Simulation summary

| Formula | Space group | Case | Method | Result |
|---|---|---|---|---|
| BaIrAsF | No. 129 | - | r2SCAN | 5p-projected electron count per Ba site in the occupied bands 5.9; occupied Ba 5p band center relative to the Fermi level -13.98 eV; 5d-projected electron count per Ir site in the occupied bands 7.9; occupied Ir 5d band center relative to the Fermi level -3.67 eV; 4s-projected electron count per As site in the occupied bands 1.7; occupied As 4s band center relative to the Fermi level -12.35 eV |
| CaCo₂O₂(PO₄)₂ | No. 70 | - | r2SCAN+U | magnetization M 0.4 μB per atom |
| La₅Ru₂Te₂ | No. 64 | 99Ru Mössbauer spectroscopy | r2SCAN+rVV10 | δIS (Ru, rel. to Ru metal) 0.23 mm/s; Ru quadrupole coupling constant -0.07 mm/s; principal component of the electric field gradient at the ruthenium site -0.93 ×10²¹ V/m²; (Vxx − Vyy)/Vzz at the Ru site 0.79 |
| Mo2SbS2 | P21/m | - | r2SCAN | 3p-projected electron count per S site in the occupied bands 4.3; occupied S 3p band center relative to the Fermi level -4.62 eV |